formula, space group, case, theory, electronic density of states near the Fermi level (within about 0.4 eV) [states/eV per atom]
TiAl2, "I41/amd, tetragonal", "Sb atom occupying a Ti lattice site (Sb_Ti), 1 of 8 replaced", HSE06, 0.382